Simulation summary

[DFT-r2SCAN] tetragonal ordered MgSn0.5Si0.5As2 in I-4, #82: mh* (harmonic average over directions) = 0.298 m_e, median photon energy hν for optical transitions = 4.188 eV
[optB88-vdW] rhombohedral InSbSe2 in R3m, #160: mh* (harmonic average over directions) = 0.176 m_e
[DFT (LDA)] monoclinic C16H10ZnN4S4 in C2, #5, -1% isotropic strain within the (010) plane: mh* (harmonic average over directions) = 4.148 m_e
[DFT-r2SCAN] trigonal SrCaNI in P-3m1, #164 (remark: doubtful): mh* (harmonic average over directions) = 4.481 m_e
[DFT (LDA)] monoclinic PbCd3S4 in Pm, #6 (remark: doubtful): mh* (harmonic average over directions) = 0.893 m_e
[DFT-PBEsol] monoclinic Ag2SbInTe4 in C2, #5 (remark: doubtful: it relaxed to a cell whose proportions differ from the given one's by over 8%): mh* (harmonic average over directions) = 0.615 m_e
[DFT-r2SCAN] Mg5ZnSSe5 in R3: mh* (harmonic average over directions) = 0.582 m_e
[HLE16] CdIn2S4 in R-3m: mh* (harmonic average over directions) = 1.175 m_e; vs expt.: CdIn2S4 (Fd-3m): hole mass = 0.3 m_e